Calculated properties

According to r2SCAN meta-GGA, Cu2SY2 [P-6m2, #187] has an energy of formation of -0.98 eV per atom. At the PET-OMAD-S (machine-learned potential) level, ordered Sn0.2Ge0.7Si0.1 [Cm, #8] shows an energy of formation of 0.04 eV per atom. According to MACE-MPA-0 (machine-learned potential), WMn2Ge [P4/mmm] has an elastic constant C44 of 89.73 GPa, a Poisson's ratio (Hill average) of 0.301, a longitudinal speed of sound in a polycrystal of 4.530 km/s, a transverse speed of sound in a polycrystal of 2.417 km/s and an elastic Debye temperature of 344.4 K. According to MACE-MPA-0 (machine-learned potential), V6PtAl [Pm-3] has a bulk modulus of 161 GPa.